First-principles data

Compound  Symmetry  Functional  Result
FeRh2Se4  C2/m  r²SCAN  nearest-neighbour bond length d(Rh–Se) 2.47 Å; nearest-neighbour bond length d(Fe–Se) 2.56 Å
tetragonal In$_{6}$Pd$_{4}$Ca  No. 121  r²SCAN  nearest-neighbour bond length d(Pd–In) 2.64 Å; nearest-neighbour bond length d(Ca–Pd) 3.28 Å
Ca3Pt2Si4  C2/m  r²SCAN  nearest-neighbour bond length d(Pt–Si) 2.32 Å; nearest-neighbour bond length d(Ca–Si) 3.17 Å
cubic Sc$_{6}$YSe$_{8}$  No. 225  r²SCAN  nearest-neighbour bond length d(Sc–Se) 2.73 Å; nearest-neighbour bond length d(Y–Se) 2.83 Å
cubic AlZnIrRh  No. 216  r²SCAN  nearest-neighbour bond length d(Ir–Zn) 2.59 Å; nearest-neighbour bond length d(Rh–Al) 2.59 Å; nearest-neighbour bond length d(Rh–Zn) 2.59 Å
LiPbNpCl6  P-31c  r2SCAN+rVV10  nearest-neighbour bond length d(Li–Cl) 2.57 Å; nearest-neighbour bond length d(Np–Cl) 2.74 Å; nearest-neighbour bond length d(Pb–Cl) 2.89 Å
trigonal Pd$_{2}$Rh$_{2}$Sr$_{3}$Sb$_{4}$  No. 164  r2SCAN+rVV10  nearest-neighbour bond length d(Rh–Sb) 2.54 Å; nearest-neighbour bond length d(Pd–Sb) 2.57 Å; nearest-neighbour bond length d(Sr–Sb) 3.39 Å
rhombohedral CrIn$_{3}$Cl$_{6}$  No. 167  r2SCAN+U+rVV10  nearest-neighbour bond length d(Cr–Cl) 2.37 Å; nearest-neighbour bond length d(In–Cl) 3.11 Å
Bi₂AlS₄I  C2/m  r2SCAN+rVV10  nearest-neighbour bond length d(Al–S) 2.37 Å; nearest-neighbour bond length d(Bi–S) 2.66 Å; nearest-neighbour bond length d(Bi–I) 3.37 Å
monoclinic titanium(III) borate (TiBO$_{3}$)  No. 15  r2SCAN+U  nearest-neighbour bond length d(B–O) 1.37 Å; nearest-neighbour bond length d(Ti–O) 2.05 Å
MgGa5  C2/m  r²SCAN  nearest-neighbour spacing d(Ga–Ga) 2.65 Å; nearest-neighbour bond length d(Mg–Ga) 2.85 Å
orthorhombic Ga$_{2}$MgSr  No. 62  r²SCAN  nearest-neighbour spacing d(Ga–Ga) 2.53 Å; nearest-neighbour bond length d(Mg–Ga) 2.79 Å; nearest-neighbour bond length d(Sr–Ga) 3.37 Å
monoclinic AlZn$_{4}$Ag  No. 15  r²SCAN  nearest-neighbour spacing d(Zn–Zn) 2.59 Å; nearest-neighbour bond length d(Ag–Al) 2.63 Å
tetragonal BiVTi  No. 139  r2SCAN+rVV10  nearest-neighbour bond length d(Ti–V) 2.65 Å; nearest-neighbour bond length d(Ti–Bi) 3.00 Å
triclinic C$_{12}$H$_{14}$I$_{6}$N$_{2}$  No. 2  r2SCAN+rVV10  nearest-neighbour bond length d(C–H) 1.08 Å; nearest-neighbour bond length d(C–N) 1.34 Å; nearest-neighbour spacing d(C–C) 1.37 Å; nearest-neighbour spacing d(I–I) 2.94 Å
tetragonal RuCoCaC$_{2}$  No. 119  r²SCAN  nearest-neighbour bond length d(Co–C) 1.99 Å; nearest-neighbour bond length d(Ru–C) 1.99 Å; nearest-neighbour bond length d(Ca–C) 3.00 Å